DFT results

Zn₂InGaO₅ [P6₃/mmc], (112̄0) surface, on: cation; r²SCAN; adsorption energy for CO bound to a cationic metal or metalloid centre -0.47 eV; adsorption energy for H₂O bound to a cationic metal or metalloid centre -1.37 eV; CO adsorption energy minus H₂O adsorption energy on a metal/metalloid cation 0.90 eV
double perovskite Ba₂MnWO₆, neutral vacancy on the oxygen sublattice (V_O); r2SCAN+U; total magnetic moment difference (cell with one vacancy minus perfect cell) 2 μB
AcAlO₃ [Pm3̄m]; HSE; computed electronic band gap 5.60 eV
Y₅Al₃C₄ [C2/m]; r²SCAN; E_f -0.39 eV/atom
In₃Mo₁₅S₁₉ [P2₁/m]; r²SCAN (remark: the magnetic order is undecided); magnetization M 0.01 μB per atom
Th₃Ni₃Sb₄ [I4̄3d]; HSE06+D3; computed electronic band gap 0.98 eV
Zr₆ZnN [R3̄]; r²SCAN; B0 108 GPa
LiSiB [F4̄3m], temperature: 300, carriers: electrons, doping: 19; r²SCAN; AMSET electron mobility along the second-best axis at 300 K 1287 cm² V⁻¹ s⁻¹; Fröhlich scattering fraction for electrons in the impurity-free crystal at 300 K 31 %; intrinsic electron–polar-phonon scattering rate at 300 K 1.5 per ps; μn from AMSET at 300 K and 10¹⁹ electrons/cm³ 373 cm² V⁻¹ s⁻¹; electrical conductivity at an electron concentration of 10¹⁹ cm⁻³ and 300 K (AMSET) 598 S/cm; peak n-type thermoelectric power factor S²σ at 300 K along the most favorable axis, from AMSET 45.4 μW/(cm K²)
La₃Cu₃Bi₄ [I4̄3d]; r2SCAN+rVV10 (remark: another defect is cheaper); formation energy of the most stable exchange antisite pair 4.62 eV
Cr [Pm-3n]; r²SCAN; E_f 0.35 eV/atom
Sr₄Mg₃Ga₅ [P6₃/mmc], face: (0 0 1); a learned potential, on slabs that it relaxed and DFT didn't; weighted surface energy ⟨γ⟩ from the Wulff construction (slabs optimised with an ML potential, not with DFT) 0.76 J/m2; percentage area of the dominant form in the equilibrium habit, from slabs optimised with a machine-learned interatomic potential and not DFT 24 %; flatness of the Wulff construction from slabs optimized with a machine-learned interatomic potential and not with DFT 1.02; Wulff shape elongation (MLIP-relaxed slabs, no DFT relaxation) 1; sphericity Ψ of the Wulff construction from slabs optimized with a machine-learned interatomic potential and not with DFT 0.98; A({001})/A_total in the Wulff construction (slabs relaxed by MLIP only, not DFT) 6.7 %
Ta₇S₁₂ [C2/m]; r2SCAN+D4; V/N 18.7 Å³ per atom
Ti₄As₂O₁₁ [C2/c]; r²SCAN; V/N 12.3 Å³ per atom
CdBeTe2 [Pna21], Au on Cd's site; the study of a defect (r2SCAN+rVV10, against HSE06's band edges, with one trapped carrier's self-interaction removed); defect formation enthalpy at mid-gap EF under the growth conditions most favourable to the defect 0.00 eV
Mg₂ZnO₃ [P3̄m1]; derived from a search for surface states (r2SCAN); surface-to-bulk band gap ratio (semilocal DFT) 86 %
La₄S₃I [P6₃/mmc]; r²SCAN; modulus of elasticity in shear 32 GPa; Young's modulus 82 GPa
YTaB₄ [Pbam]; r²SCAN; area-weighted mean surface energy from the Wulff construction 2.395 J/m2; Wulff area fraction of the main facet family 36 %; degree of flatness of the equilibrium particle shape 1.04; degree of elongation of the equilibrium particle shape 1; sphericity Ψ of the equilibrium particle shape 0.94; formation energy of a 5 nm nanoparticle -0.482 eV/atom
ScAl₃N₄ [Pm]; r2SCAN+rVV10; V/N 11.3 Å³ per atom
Ag₂ZnZrSe₄ [I4̄], spin polarization neglected; r2SCANh; V/N 26.4 Å³ per atom
Ba2PBr [R-3m]; r²SCAN; V/N 37.7 Å³ per atom
CdSiN2 [Pmc21]; HSE; E_f -0.52 eV/atom
CaLaFeMoO₆ [Pc]; r2SCAN+U; B0 179 GPa
Ti₃ZnO [Cmcm]; r²SCAN; volumetric mass density 5.58 g/cm3; energy above the convex hull of competing phases 0 meV/atom; E_coh 4.98 eV/atom; density of states at the Fermi energy 0.62 per eV per atom
Mg₂Mn₃O₈ [P6₃mc]; r2SCAN+U; computed smallest valence-to-conduction band separation at the same k-point 1.96 eV
Tb2Pd5Ge2 [P4/mmm], (113) surface; r²SCAN; workfunction 4.19 eV
MnTaO₄ [I4₁md]; r²SCAN; B0 199 GPa
Pb2MgO3 [Pnma], (101) surface; r²SCAN; surface energy σ 0.35 J/m2
KNdO₂ [R3̄m], copper in an interstitial position (Cuᵢ); r²SCAN (remark: 4f moments left out); difference in total cell magnetic moment (with minus without one interstitial Cu atom) 1 μB
Mg₂Hg [Pnma]; r²SCAN; volumetric mass density 6.64 g/cm3; energy above the convex hull of competing phases -12 meV/atom; E_coh 1.52 eV/atom; density of states at the Fermi energy 0.34 per eV per atom
HfTi₃N₂ [Amm2], (010) surface; r²SCAN; F adsorption energy (r2SCAN) -3.423 eV
BaTi₄O₉ [Pmmn]; HSE; computed smallest valence-to-conduction band separation at the same k-point 4.74 eV; bandgap calculated with spin–orbit coupling (SOC) 4.49 eV; volumetric mass density 4.53 g/cm3; energy above the convex hull of competing phases 8 meV/atom; vs expt.: band gap 3.7 eV, density 4.6 g/cm³ (pycnometric)
YZr₃N₄ [R3̄m], (011̄8) surface, slab: large; r²SCAN; F adsorption energy (r2SCAN) -2.705 eV